{"formula": "Ti2TaC", "sg": "P63/mmc", "xc": "AM05", "density of states within about 0.2 eV of the Fermi level [states/eV per atom]": 0.950}